Computed values

formula & space group & system & theory & remark & result & observed \\
\hline
TaMo & Cmmm & (010) surface, 7.0 Å film & PBE & - & average nearest-neighbour interatomic distance 2.752 Å; slab thickness between the outermost nuclei 4.685 Å; minimum interatomic distance 2.738 Å & - \\
CrF$_2$(0 0 1) surface & P2$_1$/c, #14 & 7.1 Å film & r²SCAN & - & net magnetization 1.3 μ_B/atom & - \\
C11b WSi$_2$(1 1 0) surface & - & 9.0 Å film & AM05 & - & work function φ 4.3 eV & WSi2 (I4/mmm): work function 4.62 eV \\
IrSbS(1 0 0) surface & Pmn2$_1$, #31 & 9.6 Å film & rev-vdW-DF2 & doubtful: it includes the strain energy of another functional's geometry & surface energy σ 1.6 J/m2 & - \\
CSi$_5$ & C2/m, #12 & As dopant on a C site (As$_{\mathrm{C}}$), 1 in 6 & PBE & - & a-axis length 6.279 Å; b-axis length 10.99 Å; c lattice constant 6.263 Å; average distance from the dopant site to its nearest neighbor 2.146 Å; relative change in volume per atom 4.156 % & - \\
AlIn$_2$Ga$_3$P$_6$ & Cm, #8 & - & PBE & doubtful: it includes the strain energy of another functional's geometry & E$_f$ -0.3 eV atom⁻¹ & - \\
SnSi2Ge3 & Imm2 & (010) surface, 18.4 Å film, hydrogen-capped & HSE06@PBE & - & computed min. direct gap 1.065 eV & - \\
VAlO$_3$(0001) surface & R-3, #148 & 18.2 Å film & r²SCAN & - & net magnetization 0.4 μ_B/atom & - \\
SrCdF4 & R-3m & (11-20) surface, 4.0 Å film & PBEsol & - & average nearest-neighbour interatomic distance 2.270 Å; slab thickness between the outermost nuclei 2.300 Å; minimum interatomic distance 2.251 Å & - \\
Cu2AlGaS4 & P-3m1 & - & HSE06 & - & computed max. energy gap near E$_F$ 1.927 eV; computed HOMO-LUMO gap 1.927 eV & - \\
MoGeSi & I4mm, #107 & neutral C interstitial (C$_{\mathrm{i}}$), 27-atom cell & r²SCAN & - & average DOS within approximately ±0.4 eV of the Fermi level 0.192 states/eV per atom & - \\
Ba$_2$SrHfTi$_2$O$_9$ & Cmmm, #65 & - & LAK & doubtful: it includes the strain energy of another functional's geometry & enthalpy of mixing ΔH$_{mix}$ from the Cmmm end members Ba$_2$SrTi$_3$O$_9$ and Ba$_2$SrHf$_3$O$_9$ 8.174 meV atom⁻¹ & - \\